{"compound": "AlGeTe3", "space_group": "P-31m", "method": "an optimally tuned hybrid (PBE-based, with a spin-orbit correction)", "theoretical energy difference ΔE_g between the smallest direct and fundamental band gaps using the optimally tuned (OT) hybrid [eV]": 0.05}
{"compound": "zircon (ZrSiO4)", "method": "an optimally tuned hybrid (PBE-based, with a spin-orbit correction)", "theoretical energy difference ΔE_g between the smallest direct and fundamental band gaps using the optimally tuned (OT) hybrid [eV]": 0.30}
{"compound": "Sr2LaBiO6", "space_group": "P21/c", "method": "an optimally tuned hybrid (PBE-based, with a spin-orbit correction)", "theoretical energy difference ΔE_g between the smallest direct and fundamental band gaps using the optimally tuned (OT) hybrid [eV]": 0.43}
{"compound": "Li3OCl (lithium oxychloride)", "space_group": "Pm-3m", "method": "an optimally tuned hybrid (PBE-based)", "theoretical energy difference ΔE_g between the smallest direct and fundamental band gaps using the optimally tuned (OT) hybrid [eV]": 0.00, "tuned short-range Hartree–Fock exchange fraction [%]": 33.2, "spread of the Wannier function used for tuning [Å²]": 2.44}